First-principles data

| formula | space group | case | theory | remark | result | lab value |
|---|---|---|---|---|---|---|
| AlIn3NP2As | Pm | - | SOGGA11 | - | density of states within about 0.4 eV of the Fermi level 0.120 states/eV per atom | - |
| ZnMoO4 | I41/a | - | DFT (LDA) | doubtful: it relaxed to a cell whose proportions differ from the given one's by over 8% | calculated smallest direct gap 1.394 eV | ZnMoO4 (wolframite, P2/c): band gap 3.22 eV |
| monoclinic Al3 As4 Ga1 In2 Sb2 | Cm | - | HISS+SOC | - | mean electron effective mass 0.10 electron masses | - |
| rhombohedral Co1 H6 La1 | R-3m | under biaxial strain of -1.5% in the (0001) plane | DFT (LDA) | - | volume 7.7 Å³ per atom | - |
| HfSnO4 | Cmmm | at 5 GPa | DFT-PBEsol | - | volume 12.0 Å³ per atom | - |
| NiCuSn4 | P4/mmm | +3.6% shear strain between [110] and [001] | DFT (r2SCAN) | - | density of states within about 0.2 eV of the Fermi level 0.355 states/eV per atom; shear stress 0.872 GPa | - |
| triclinic Se3 Sn3 Te5 Zr1 | P1 | - | rev-vdW-DF2 | - | density of states within about 0.4 eV of the Fermi level 0.535 states/eV per atom | - |
| Mg2Zn3O5 | I-4m2 | at 1.5 GPa | DFT-PBEsol | - | volume 11.7 Å³ per atom | - |
| orthorhombic C2 Cs1 Na1 | Pmmn | - | DFT-PBEsol | - | highest zone-centre vibration of the computed cell 1843 cm⁻¹ | - |
| Sc2VZnN | P4/mmm | - | DFT-PBEsol | - | transverse speed of sound in a polycrystal 4.304 km/s; elastic Debye temperature 576.7 K | - |
| rhombohedral Ba4 F1 I1 N2 | R-3m | keeping the Ba4N2FBr lattice | DFT (r2SCAN) | without LO-TO splitting | highest zone-center phonon frequency 424 cm⁻¹ | - |
| orthorhombic Al1 B2 N3 | Cmc21 | under biaxial strain of +1% in the (001) plane | B3LYP | - | calculated smallest direct gap 6.462 eV | - |